Calculated properties

Crystal	Space group	Functional	Remark	Maximum zone-center phonon frequency (no LO-TO splitting) [cm-1]
TaSiC2	P3m1, No. 156	PET-MAD-S 1.6 (machine-learned potential)	without LO-TO splitting	846
tin carbide Sn5C3	P-43m, No. 215	PBE	without LO-TO splitting	455